Calculated properties

According to r2SCAN+rVV10, the MgGeAs2 (100) (I-42d)/Si (110) (Fd-3m) interface, lattice match 3 has a work of separation of 1.77 J/m², a shortest distance across of 2.33 Å and an interface dipole of -1.04 eV.